DFT results

Calculations on a substrate-free ZrO2 film 6 cation layers thick, cut parallel to the (001) plane of the monoclinic P21/c crystal (Lu-doped on Zr sites in a 2×1 cell, 2 Lu and 1 O vacancy per 54 Å² cell, bare, dopants in the middle layers) with PBEsol on r2SCAN+rVV10 geometries (remark: not checked against measurements; the doped film is only metastable) yield a solution energy of lutetium for host + bixbyite Lu2O3 → Lu-doped host + monoclinic ZrO2 of 0.475 eV per Lu and an absolute value of the change in the vacuum potential jump on dopant incorporation of 0.08 eV.